Computed values

r²SCAN run on polar orthorhombic Hf₀.₅Zr₀.₅O₂ with Sn substituting for 6.25% of the cations, one Hf₁₅Zr₁₅Sn₂O₆₄ quasi-random supercell as a single-domain (111) film, equibiaxial strain of 0%, Voigt axes set with 1 on the long axis and 3 on the polarization vector counted from the fluorite structure (remark: not checked against measurements) finished: piezoelectric constant e33 = -1.84 C/m², piezoelectric constant e31 = -2.72 C/m², piezoelectric constant e32 = -1.94 C/m², piezoelectric constant e15 = -0.44 C/m², piezoelectric constant e24 = 0.56 C/m²
HSE run on P42/nmc Hf₀.₅Zr₀.₅O₂ containing 6.25% uncompensated V_O per O site, fully relaxed, single Hf₁₆Zr₁₆O₆₀ SQS (remark: not checked against measurements) finished: shortest edge of the pseudocubic cell = 5.055 Å, middle edge of the pseudocubic cell = 5.061 Å, longest edge of the pseudocubic cell = 5.171 Å